Computed values

When PdSe$_2$ in C2/c, no. 15 is calculated with r²SCAN+rVV10, the energy of formation is -0.33 eV per atom.

We ran PBEsol on KSe$_4$Ta$_2$ in Pm, no. 6 and found that its energy of formation is -0.92 eV per atom.

We ran r2SCAN on CSiTa$_3$ in Cmcm, no. 63 and found that its energy of formation is -0.68 eV per atom.

When CaO$_4$Sc$_2$ in Pnma, no. 62 is calculated with r2SCAN, the energy of formation is -3.70 eV per atom.

When BiCoTeO6 in P-31c is calculated with r2SCAN, the energy of formation is -1.29 eV per atom.

When Ag$_3$AsSe$_4$ in Pmn2$_1$, no. 31 is calculated with r2SCAN, the energy of formation is -0.11 eV per atom.

We ran r2SCAN on Ca$_2$O$_8$Sn$_3$ in P6$_3$mc, no. 186 and found that its energy of formation is -2.27 eV per atom.

We ran r2SCAN on Ta2CrB6 in P6/mmm and found that its energy of formation is -0.60 eV per atom.

We ran HSEsol on Ge$_2$Te$_3$ in P$\bar{3}$1m, no. 162 and found that its energy of formation is -0.03 eV per atom.

When As$_4$Er$_5$Se in Immm, no. 71 is calculated with r2SCAN, the energy of formation is -1.89 eV per atom.

We ran optB86b-vdW on MoTeS in P-3m1 and found that its energy of formation is -0.53 eV per atom.

When chalcopyrite AlCuSe$_2$ is calculated with r2SCAN, the energy of formation is -0.75 eV per atom.

When Y2AsO in Pmmn is calculated with r2SCAN, the energy of formation is -2.48 eV per atom.

When C$_3$S$_2$ in Cmce, no. 64 is calculated with optB86b-vdW, the energy of formation is 0.65 eV per atom.

We ran r²SCAN+rVV10 on Cr$_3$Hf$_2$Mo in R$\bar{3}$m, no. 166 and found that its energy of formation is 0.03 eV per atom.

We ran r2SCAN on double perovskite O$_6$ScSr$_2$Ta in P2$_1$/c, no. 14 and found that its energy of formation is -3.50 eV per atom.

We ran r2SCAN on CdMn$_4$Se$_8$ in F$\bar{4}$3m, no. 216 and found that its energy of formation is -0.69 eV per atom.

When CoO$_8$Ta$_2$Zn$_2$ in C2/c, no. 15 is calculated with r2SCAN, the energy of formation is -2.36 eV per atom.

When BeO$_2$Zn in Pna2$_1$, no. 33 is calculated with r2SCAN, the energy of formation is -2.28 eV per atom.

We ran r2SCAN on BaCa2UN4 in Fmm2 and found that its energy of formation is -1.29 eV per atom.

When Cd5Te4S in P3m1 is calculated with r²SCAN+rVV10, the energy of formation is -0.54 eV per atom.

We ran r²SCAN+rVV10 on CsSn2Bi2 in I4/mmm and found that its energy of formation is -0.19 eV per atom.

We ran r2SCAN on Ir$_8$Mn in I4/mmm, no. 139 and found that its energy of formation is -0.10 eV per atom.

We ran r2SCAN on Y2IrSn2 in C2/m and found that its energy of formation is -0.89 eV per atom.